Calculated properties

Formula & Space group & Method & Cell volume per atom [Å³/atom] \\
\hline
La₃Cu₃As₄ & I4̄3d, #220 & r²SCAN & 21 \\
Ba₃Sc₂O₅Br₂ & I4/mmm, #139 & r²SCAN+rVV10 & 19 \\
RbPaGeO₅ & C2/c, #15 & r²SCAN & 17 \\
Pt₃Ga₇ & Im3̄m, #229 & r²SCAN & 17 \\
CsTbSnI6 & P312 & r²SCAN+rVV10 & 49 \\
Pb2MnReO6 & I4mm & r²SCAN+U & 14 \\
CaY2Se4 & Imma & r²SCAN+rVV10 & 28 \\
Rb₂GaTiCl₆ & C2/m, #12 & r²SCAN+U+rVV10 & 28 \\